Simulation summary

Q: What does r2SCAN+rVV10 give for titania (TiO$_{2}$) (Pm$\bar{3}$m, #221)?
A: The magnetic moment is 0.00 Bohr magnetons per atom.

Q: What does r2SCAN give for the (0 0 1) facet of LiMo$_{6}$Na$_{3}$Se$_{8}$ (P$\bar{1}$, #2)?
A: The surface energy γ is 0.33 J m-2.

Task: estimate the r2SCAN result for La3NiBi (Pnma).
Answer: calculated band gap E$_{g}$ 0.00 eV

Q: What does r2SCAN give for neodymium tantalate (NdTaO$_{4}$) (P2$_{1}$, #4) (remark: 4f moments left out)?
A: The magnetic moment is 0.00 Bohr magnetons per atom.

Task: estimate the HSE06 result for Sr3In4Se5 (P-3m1).
Answer: calculated direct band gap 1.36 eV and calculated band gap including spin-orbit coupling 1.20 eV

Task: estimate the r2SCAN+rVV10 result for Cu$_{6}$Li$_{11}$NaSn$_{6}$ (P3m1, #156).
Answer: formation enthalpy -0.29 eV/atom

Task: estimate the r2SCAN result for Ru$_{6}$SiTa$_{6}$Te$_{23}$ (Cm, #8).
Answer: magnetic moment 0.00 Bohr magnetons per atom

Task: estimate the r2SCAN result for Ga$_{5}$In$_{7}$O$_{18}$ (P$\bar{6}$2m, #189).
Answer: magnetic moment 0.00 Bohr magnetons per atom